Calculations on HCN_ads → CH_ads + N_ads on aluminum-terminated Ni2Al3(10-11) with rev-vdW-DF2 (remark: not checked against measurements) yield a ΔE of reaction with adsorbates at infinite separation of -1.93 eV.
With optB88-vdW//rev-vdW-DF2, we obtain for the reaction Ni(tmeda)Cl2* → NiCl2* + tmeda* on Al-terminated NiAl(100) (tmeda: tetramethylethylenediamine) (remark: the same calculation in rev-vdW-DF2 missed its lab check; the barrier may be far too high, as the path may not begin at the reactant's lowest pose; it probably has a faster way to split; only an estimate, as no saddle converged) a reaction barrier measured from the adsorbed reactant of 1.12 eV and a transition-state level on the energy profile, with the gas-phase reactant as zero of -4.20 eV.
With DD-RSH-CAM, we obtain for a Ta-on-Mg substitution (TaMg) in cubic ordered Mg0.75Cd0.25Te (P-43m) (alloy with an ordered atomic arrangement) a closest tantalum–tellurium distance, charge state +3 of 2.62 angstrom, a magnitude of the Ta displacement from its lattice site for defect charge +3 of 0.02 angstrom, a closest tantalum–tellurium distance, charge state +2 of 2.68 angstrom, a magnitude of the Ta displacement from its lattice site for defect charge +2 of 0.01 angstrom, a closest tantalum–tellurium distance, charge state +1 of 2.73 angstrom and a magnitude of the Ta displacement from its lattice site for defect charge +1 of 0.01 angstrom.
With r2SCAN+rVV10 with HSE06 band edges, we obtain for Fe at an interstitial site (Fe_i) in cristobalite-like GeSe2 (I-42d) (remark: a lower state may be missing) an E_ZPL (hole capture, initial charge -1) of 1.47 eV, a lattice relaxation energy for hole capture by the -1 charge state of 0.46 eV, a mean energy of the phonons coupled to hole capture by a centre of charge -1 of 16 meV, a lower bound on the electron–phonon coupling strength (Huang–Rhys S) for hole capture at defect charge -1 of 29.0, a classical barrier ΔEb for non-radiative hole capture in the -1 charge state of 0.55 eV and a luminescence band width at 300 K for capture of a hole by the defect with charge -1 of 0.37 eV.
Calculations on RuF5* + H* → RuF4* + HF* on Al-terminated RuAl(100) with a H precoverage of 14.9 per nm² (surface cell area 1.07 nm²) with harmonic transition-state theory on RPBE//rev-vdW-DF2 (remark: the layer rearranges into a higher form than its reference, and a lower one may exist; only an estimate, as no saddle converged; may be too fast, as any rise to the separated fragments isn't counted) yield a log10 of the site-normalized forward rate constant in s⁻¹ at unit coverages, 200 °C of -14.1, a log10 of the site-normalized forward rate constant in s⁻¹ at unit coverages, 300 °C of -9.3 and a log10 of the site-normalized forward rate constant in s⁻¹ at unit coverages, 400 °C of -5.9.
With HSE06 on r2SCAN+rVV10 geometries, we obtain for polar orthorhombic (Pca21) HfO2 with Mg on 6.25% of the cation sites and W on 6.25% of the cation sites (stress-free, one quasi-random Hf28Mg2W2O64 cell, uniform polarization reversal with oxygen crossing the cation planes, through Pbcm) a computed Eg (at the transition state) of 3.84 eV.
Calculations on a Ga atom (bonded to 4 O; 3.13 Å from the defect) at an O vacancy holding one H (charge +1; as H on metal; the missing O was bonded to 2 Ga and 1 Zn; nearest metals Ga at 1.8 Å, Zn at 2.0 Å, Ga at 3.1 Å, Ga at 3.5 Å and Zn at 3.6 Å) in amorphous Ga-Zn mixed oxide with a molar Ga-to-Zn ratio of 1:1 with r2SCAN meta-GGA (remark: not checked against measurements; a learned potential made the glass; without the cell's charged background, about 0.2 eV higher per unit of positive charge; with the core hole its sign may differ) yield an initial-state ΔBE(Ga 1s) vs. the Ga mean in the defect-free film of 0.48 eV and a ΔEB(Ga 1s, initial state) with respect to the same site in the defect-free cell of 0.28 eV.
With B3LYP-D4/C-PCM with no outer waters, we obtain for Co(C2H6NO)(H2O)4²⁺ (aq) (octahedral, singlet, ligand bound by 1 alcohol O and 1 amine N; ligand, in any protonation state: ethanolamine) a highest harmonic vibrational frequency of 3788 cm⁻¹.